We ran DD-RSH-CAM on the point defect Ti_In in bixbyite diindium trioxide (No. 206) (substitutional on Wyckoff letter d (multiplicity 24), surrounded by 6 oxygen atoms averaging 2.19 Å away) (remark: this charge state isn't settled) and found that its minimum Ti–O interatomic distance in charge state +1 is 1.94 angstrom and its distance of the Ti atom from the lattice site, charge +1 is 0.01 angstrom.
When Ti on Zr's site in ZrO2 (P42/nmc) is calculated with DD-RSH-CAM (remark: this charge state isn't settled), the minimum Ti–O interatomic distance in charge state -2 is 2.18 angstrom and the distance of the Ti atom from the lattice site, charge -2 is 0.00 angstrom.
We ran r2SCAN meta-GGA on the point defect Tiᵢ in hexagonal lanthanum sesquioxide (remark: this charge state isn't settled) and found that its minimum Ti–O interatomic distance in charge state +4 is 1.80 angstrom, its minimum Ti–O interatomic distance in charge state +2 is 2.22 angstrom, its minimum Ti–O interatomic distance in charge state +1 is 2.29 angstrom, its minimum Ti–O interatomic distance in charge state -1 is 2.24 angstrom and its minimum Ti–O interatomic distance in charge state -2 is 2.23 angstrom.
When the point defect Tiᵢ in sinoite (disilicon dinitride oxide) is calculated with DD-RSH-CAM (remark: the guest may have taken a host atom's site), the minimum Ti–O interatomic distance in charge state -2 is 1.80 angstrom.
When Ti on Li's site in ferroelectric LiTaO3 (R3c) is calculated with r2SCAN meta-GGA (remark: this charge state isn't settled), the minimum Ti–O interatomic distance in charge state +1 is 2.05 angstrom and the distance of the Ti atom from the lattice site, charge +1 is 0.22 angstrom.
When the point defect Ti_Zr in ordered Hf₀.₅Zr₀.₅O₂ (No. 2) (atomically ordered alloy) is calculated with r2SCAN meta-GGA, the minimum Ti–O interatomic distance in charge state -1 is 2.03 angstrom, the distance of the Ti atom from the lattice site, charge -1 is 0.05 angstrom, the minimum Ti–O interatomic distance in charge state -2 is 2.11 angstrom and the distance of the Ti atom from the lattice site, charge -2 is 0.06 angstrom.
We ran DD-RSH-CAM on the point defect Ti_Hf in t-hafnium(IV) oxide (remark: this charge state isn't settled) and found that its minimum Ti–O interatomic distance in charge state -2 is 2.18 angstrom, its distance of the Ti atom from the lattice site, charge -2 is 0.02 angstrom, its minimum Ti–O interatomic distance in charge state -4 is 2.15 angstrom and its distance of the Ti atom from the lattice site, charge -4 is 0.08 angstrom.
We ran DD-RSH-CAM on Ti on Zr's site in ZrSiO4 (I41/amd) (remark: this charge state isn't settled) and found that its minimum Ti–O interatomic distance in charge state +2 is 1.88 angstrom, its distance of the Ti atom from the lattice site, charge +2 is 0.35 angstrom, its minimum Ti–O interatomic distance in charge state 0 is 2.05 angstrom, its distance of the Ti atom from the lattice site, charge 0 is 0.00 angstrom, its minimum Ti–O interatomic distance in charge state -1 is 2.15 angstrom and its distance of the Ti atom from the lattice site, charge -1 is 0.00 angstrom.